Simulation summary

At the DFT-r2SCAN level, Ba2OTe [R-3m] shows a magnetic moment per atom of 0.00 μB/atom.
At the r2SCAN+rVV10 level, Ca2AsI [R-3m] shows a magnetic moment per atom of 0.00 μB/atom.
According to DFT-PBE, AcRh [Pm-3m] has a magnetic moment per atom of 0.00 μB/atom.
According to DFT-r2SCAN, AcHfN2 [R-3m] has a magnetic moment per atom of 0.00 μB/atom.
At the r2SCAN+rVV10 level, RaTe [Pm-3m] shows a magnetic moment per atom of 0.00 μB/atom.
According to DFT-r2SCAN, Dy3Ag4Ge4 [Immm] (remark: 4f moments left out) has a magnetic moment per atom of 0.00 μB/atom.
At the r2SCAN+rVV10 level, La2ThC2 [P-3m1] shows a magnetic moment per atom of 0.00 μB/atom.
At the DFT-r2SCAN level, Na2SiO2(OH)2 [C2] shows a magnetic moment per atom of 0.00 μB/atom.
At the r2SCAN+rVV10 level, ZnHfF6 [R-3] shows a magnetic moment per atom of 0.00 μB/atom.
At the DFT-PBE level, TlS [Fm-3m] shows a magnetic moment per atom of 0.00 μB/atom.
According to DFT-r2SCAN, MnFeSb [P4/nmm] has a magnetic moment per atom of 0.00 μB/atom.
At the r2SCAN+rVV10 level, CdI [I4/mmm] shows a magnetic moment per atom of 0.00 μB/atom.
At the r2SCAN+rVV10 level, LiYTe2 [I41/amd] shows a magnetic moment per atom of 0.00 μB/atom.
At the r2SCAN+rVV10 level, Na2MgCl4 [Pbam] shows a magnetic moment per atom of 0.00 μB/atom.
At the DFT-r2SCAN level, ErIr4B4 [P42/nmc] (remark: 4f moments left out) shows a magnetic moment per atom of 0.00 μB/atom.
At the r2SCAN+rVV10 level, half-Heusler LiCdAs shows a magnetic moment per atom of 0.00 μB/atom.
According to DFT-r2SCAN, Na7B3N3Cl7 [Pmm2] has a magnetic moment per atom of 0.00 μB/atom.
According to r2SCAN+rVV10, delafossite CuAlO2 [R-3m] has a magnetic moment per atom of 0.00 μB/atom.
According to DFT-r2SCAN, UFe2GeSi [I4mm] has a magnetic moment per atom of 0.47 μB/atom.
At the optB86b-vdW level, La3PtTeI2 [R3m] shows a magnetic moment per atom of 0.00 μB/atom.
At the DFT-r2SCAN level, LaThN2 [P63/mmc] shows a magnetic moment per atom of 0.13 μB/atom.
According to DFT-r2SCAN, CaPd6Bi [I4/mmm] has a magnetic moment per atom of 0.00 μB/atom.
At the DFT-r2SCAN level, γ-CuBr [F-43m] shows a magnetic moment per atom of 0.00 μB/atom.
At the DFT-r2SCAN level, Ir3Ge7 [Im-3m] shows a magnetic moment per atom of 0.00 μB/atom.
At the DFT-PBEsol level, Cs3Cd2Cl2F5 [I4/mmm] shows a magnetic moment per atom of 0.00 μB/atom.
At the DFT-r2SCAN level, LuZrPd2 [P4/mmm] shows a magnetic moment per atom of 0.00 μB/atom.
At the DFT-r2SCAN level, Mo5N6 [P63/mcm] shows a magnetic moment per atom of 0.00 μB/atom.
According to DFT-PBE, Sr2Ir2Al [C2/c] has a magnetic moment per atom of 0.00 μB/atom.
According to DFT-r2SCAN, TiCu2Si2 [I4/mmm] has a magnetic moment per atom of 0.00 μB/atom.
According to r2SCAN+rVV10, In2ThI6 [P21/c] has a magnetic moment per atom of 0.00 μB/atom.
According to DFT-r2SCAN, ReIrPt2 [P63/mmc] has a magnetic moment per atom of 0.00 μB/atom.
At the r2SCAN+rVV10 level, Y2Ni2Pb [Cmmm] shows a magnetic moment per atom of 0.00 μB/atom.